When an O atom (neighbours Ga at 1.85 Å (which has 4 O), In at 2.13 Å (5 O), In at 2.14 Å (5 O)) in low-density a-InGaZnO₄ (ρ = 4.75 g/cm³) (defect-free quenched configuration #1, spectral broadening 1 eV, measured ZnO peak used as the energy calibration standard) is calculated with r2SCAN with half a core hole (remark: not checked against measurements; a learned potential made the glass), the peak cross-section of the O K-edge absorption (1st of 3 peaks) is 1.16 Mb, the peak cross-section of the O K-edge absorption (2nd of 3 peaks) is 0.69 Mb and the peak cross-section of the O K-edge absorption (3rd of 3 peaks) is 0.77 Mb.